DFT results

When Y2PdPtAu2Ag2 (C222) is calculated with DFT (PBEsol), the compression modulus is 131 GPa. We ran PET-OMat-S+D3(BJ) (machine-learned potential) on Cu2MnSiSe4 (I-42m) and found that its compression modulus is 72 GPa. We ran DFT (LDA) on Cu₃AsSe₄ (P-43m) and found that its compression modulus is 80 GPa. We ran PET-MAD-S 1.6 (machine-learned potential) on TlPF6 (R-3) and found that its compression modulus is 21 GPa. We ran DFT (PBEsol) on Sn₂HfSiO₈ (C2/m) and found that its compression modulus is 215 GPa. We ran PET-MAD-S 1.6+D3(BJ) (machine-learned potential) on HfS₂BrCl (P1) and found that its compression modulus is 22 GPa. When Y₂NO (R-3m) is calculated with MACE-MPA-0 (machine-learned potential), the compression modulus is 144 GPa. We ran EAM (force field) on Pd₂Au₇ (P-31m) and found that its compression modulus is 172 GPa.